Computed values

Task: estimate the PBEsol result for Co3SiGe in P-6m2 (3 + 3 superlattice).
Answer: mass density 7.683 g/cm3, ⟨dNN⟩ 2.272 Å, lattice parameter a 3.821 Å, c 14.23 Å, Ge–neighbour distance averaged over the 3 closest atoms 2.303 Å and Si–neighbour distance averaged over the 3 closest atoms 2.313 Å

Task: estimate the PBE result for VTa in Cmme (2/2 superlattice).
Answer: mass density 12.03 g/cm3, ⟨dNN⟩ 2.585 Å, lattice parameter a 3.223 Å, length of lattice vector b 4.587 Å, c 8.658 Å and V–neighbour distance averaged over the 8 closest atoms 2.694 Å

Task: estimate the PBE result for CdZnSeTe in R3m.
Answer: mass density 5.384 g/cm3, ⟨dNN⟩ 2.583 Å, lattice parameter a 4.379 Å, c 21.41 Å and Zn–neighbour distance averaged over the 4 closest atoms 2.629 Å

Task: estimate the PBEsol result for BiAg2Ba2As in P-6m2 (1/1 superlattice).
Answer: mass density 7.285 g/cm3, ⟨dNN⟩ 2.992 Å, lattice parameter a 4.760 Å, c 8.997 Å, As–neighbour distance averaged over the 3 closest atoms 2.748 Å and Bi–neighbour distance averaged over the 3 closest atoms 2.748 Å

Q: What does PBEsol give for Ti4GaSn in P-3m1 (2 + 2 superlattice)?
A: The mass density is 6.314 g/cm3, the ⟨dNN⟩ is 2.665 Å, the lattice parameter a is 4.592 Å, the c is 10.94 Å, the Sn–neighbour distance averaged over the 11 closest atoms is 2.873 Å and the Ga–neighbour distance averaged over the 11 closest atoms is 2.824 Å.

Task: estimate the PBE result for Cu2Li4GeSb in P-4m2 (2/2 superlattice).
Answer: mass density 4.969 g/cm3, ⟨dNN⟩ 2.634 Å, lattice parameter a 4.310 Å, c 12.57 Å, Ge–neighbour distance averaged over the 8 closest atoms 2.598 Å and Sb–neighbour distance averaged over the 8 closest atoms 2.739 Å

Task: estimate the PBE result for NaBiSe2 in P3m1.
Answer: mass density 4.708 g/cm3, ⟨dNN⟩ 2.764 Å, lattice parameter a 5.012 Å, c 6.322 Å and Se–neighbour distance averaged over the 4 closest atoms 2.897 Å
In the lab, NaBiSe2 (NaCl type, disordered cations, Fm-3m) shows a density of 6.4 g/cm³ (powder, pycnometer).

Q: What does PBE give for In2Ga2P2SbAs in Pmm2 (3 + 3 superlattice)?
A: The mass density is 4.905 g/cm3, the ⟨dNN⟩ is 2.523 Å, the lattice parameter a is 4.189 Å, the length of lattice vector b is 4.241 Å, the c is 35.88 Å and the As–neighbour distance averaged over the 4 closest atoms is 2.583 Å.

Task: estimate the r²SCAN result for ThGeTe in I4/mmm.
Answer: mass density 8.715 g/cm3, ⟨dNN⟩ 3.104 Å, lattice parameter a 4.231 Å, c 18.41 Å and Ge–neighbour distance averaged over the 8 closest atoms 3.041 Å
In experiments on ThGeTe (tetragonal), the density is 8.97 g/cm³ (powder, X-ray density).

Q: What does r²SCAN give for ordered YAuSn0.5Ge0.5 in P3m1 (2/2 superlattice)?
A: The mass density is 9.503 g/cm3, the ⟨dNN⟩ is 2.813 Å, the lattice parameter a is 4.561 Å, the c is 14.80 Å, the Ge–neighbour distance averaged over the 10 closest atoms is 3.022 Å and the Sn–neighbour distance averaged over the 10 closest atoms is 3.084 Å.

Task: estimate the PBEsol result for TaVNb2C2N2 in Pm (1 + 1 superlattice).
Answer: mass density 9.357 g/cm3, ⟨dNN⟩ 2.176 Å, lattice parameter a 5.063 Å, length of lattice vector b 2.805 Å, c 5.870 Å and angle between the a and c axes of the conventional cell 90.03 deg

Q: What does PBEsol give for Sr2SeSO6 in P-1 (2/2 superlattice)?
A: The mass density is 4.385 g/cm3, the ⟨dNN⟩ is 1.822 Å, the lattice parameter a is 4.415 Å, the length of lattice vector b is 6.399 Å, the c is 10.70 Å and the S–neighbour distance averaged over the 3 closest atoms is 1.543 Å.

Q: What does PBE give for Li3PSe2S2 in Fmm2 (1/1 superlattice)?
A: The mass density is 2.633 g/cm3, the ⟨dNN⟩ is 2.267 Å, the lattice parameter a is 8.160 Å, the length of lattice vector b is 8.188 Å, the c is 10.34 Å and the Se–neighbour distance averaged over the 4 closest atoms is 2.479 Å.

Task: estimate the LDA result for ordered YSc0.5In0.5N2 in R-3m (2/2 superlattice).
Answer: mass density 6.417 g/cm3, ⟨dNN⟩ 2.320 Å, lattice parameter a 3.327 Å, c 63.75 Å, Sc–neighbour distance averaged over the 6 closest atoms 2.291 Å and In–neighbour distance averaged over the 6 closest atoms 2.328 Å

Task: estimate the PBEsol result for calcite-type InBO3 in R-3c.
Answer: mass density 5.484 g/cm3, ⟨dNN⟩ 1.540 Å, lattice parameter a 4.856 Å, c 15.45 Å and In–neighbour distance averaged over the 6 closest atoms 2.171 Å
Measurements on InBO3 (R-3c) find a = 4.823, c = 15.456 Å (calcite type).

Q: What does PBEsol give for BiNa6P in P-6m2 (1/1 superlattice)?
A: The mass density is 2.933 g/cm3, the ⟨dNN⟩ is 2.946 Å, the lattice parameter a is 5.181 Å, the c is 9.203 Å, the Bi–neighbour distance averaged over the 11 closest atoms is 3.260 Å and the P–neighbour distance averaged over the 11 closest atoms is 3.162 Å.

Task: estimate the PBE+D3(BJ) result for TaMoSe4 in P-6m2.
Answer: mass density 8.006 g/cm3, ⟨dNN⟩ 2.560 Å, lattice parameter a 3.352 Å, c 12.64 Å and Se–neighbour distance averaged over the 3 closest atoms 2.560 Å

Task: estimate the LDA result for Au2PtPd in P-6m2 (1/1 superlattice).
Answer: mass density 18.51 g/cm3, ⟨dNN⟩ 2.770 Å, lattice parameter a 2.770 Å, c 9.389 Å, Pt–neighbour distance averaged over the 12 closest atoms 2.820 Å and Pd–neighbour distance averaged over the 12 closest atoms 2.790 Å

Task: estimate the PBE result for Ni2CuCoFe4 in P4/mmm (2/2 superlattice).
Answer: mass density 8.376 g/cm3, ⟨dNN⟩ 2.515 Å, lattice parameter a 2.526 Å, c 28.80 Å, Co–neighbour distance averaged over the 12 closest atoms 2.515 Å and Cu–neighbour distance averaged over the 12 closest atoms 2.571 Å

Q: What does PBEsol give for Cd2MgZnS2Se2 in P3m1 (2 + 2 superlattice)?
A: The mass density is 4.549 g/cm3, the ⟨dNN⟩ is 2.450 Å, the lattice parameter a is 4.105 Å, the c is 26.84 Å, the Zn–neighbour distance averaged over the 4 closest atoms is 2.447 Å and the Mg–neighbour distance averaged over the 4 closest atoms is 2.513 Å.

Q: What does PBE give for TaNbAsP in Pm (2 + 2 superlattice)?
A: The mass density is 9.392 g/cm3, the ⟨dNN⟩ is 2.558 Å, the lattice parameter a is 6.829 Å, the length of lattice vector b is 3.399 Å, the c is 12.06 Å and the angle between the a and c axes of the conventional cell is 106.3 deg.

Task: estimate the PBEsol result for ordered Hf0.5Zr0.5WC in P3m1 (2/2 superlattice).
Answer: mass density 13.12 g/cm3, ⟨dNN⟩ 2.176 Å, lattice parameter a 3.104 Å, c 20.06 Å, Hf–neighbour distance averaged over the 3 closest atoms 2.238 Å and Zr–neighbour distance averaged over the 3 closest atoms 2.264 Å

Task: estimate the r²SCAN result for PtKCsC2 in P2/m (1/1 superlattice).
Answer: mass density 4.821 g/cm3, ⟨dNN⟩ 2.182 Å, lattice parameter a 5.203 Å, length of lattice vector b 5.450 Å, c 9.501 Å and angle between the a and c axes of the conventional cell 90.28 deg

Task: estimate the PBEsol result for AlCdC2Ni6 in P4/mmm (2/2 superlattice).
Answer: mass density 8.003 g/cm3, ⟨dNN⟩ 2.022 Å, lattice parameter a 3.763 Å, c 15.11 Å, Al–neighbour distance averaged over the 12 closest atoms 2.613 Å and Cd–neighbour distance averaged over the 12 closest atoms 2.717 Å